Within DFT (PBEsol), Zr4Ti2VBi (Amm2) is found to have a Debye temperature from elastic constants of 263.6 K.

ordered Ga0.625Al0.375P0.75As0.25 (Cm) was studied in PET-OMat-S (machine-learned potential), where its Debye temperature from elastic constants equals 418.6 K.

SrAlBi2 (P4/mmm) was studied in DFT (PBEsol), where its Debye temperature from elastic constants equals 169.9 K.

BaCuSn2 (Cmcm) was studied in r2SCAN meta-GGA, where its Debye temperature from elastic constants equals 234.5 K.

ordered In0.2Ga0.8P0.2Sb0.8 (I-4) was studied in DFT (PBEsol), where its Debye temperature from elastic constants equals 262.1 K.

Within r2SCAN meta-GGA, FeTi2Si2 (Immm) is found to have a Debye temperature from elastic constants of 654.2 K.

TiMoAuAl5 (Pmm2) was studied in r2SCAN meta-GGA, where its Debye temperature from elastic constants equals 469.8 K.

La3Pd4Ag4 (Immm) was studied in r2SCAN meta-GGA, where its Debye temperature from elastic constants equals 177.3 K.

Within DFT (PBEsol), CdPt2Al (P4/mmm) is found to have a Debye temperature from elastic constants of 262.3 K.

Hg2Be3S4Se (I-4m2) was studied in r2SCAN meta-GGA, where its Debye temperature from elastic constants equals 312.8 K.

Within DFT (PBEsol), Zr4PSe5 (C2/m) is found to have a Debye temperature from elastic constants of 321.1 K.

Within HSE06 hybrid DFT, W2Ru5Co (Amm2) is found to have a Debye temperature from elastic constants of 508.8 K.

SrLa2TiO6 (R-3) was studied in r2SCAN meta-GGA, where its Debye temperature from elastic constants equals 393.3 K.

platinum (R-3m) was studied in CHGNet 0.3.0 (machine-learned potential), where its Debye temperature from elastic constants equals 148.3 K. In experiments on Pt (Fm-3m), the Debye temperature is 225 K (average value).

Within GFN1-xTB (tight binding), SnSi3CGe3 (P3m1) is found to have a Debye temperature from elastic constants of 334.6 K.

Within HSE06 hybrid DFT, NbMoAuAl5 (Pmm2) is found to have a Debye temperature from elastic constants of 489.6 K.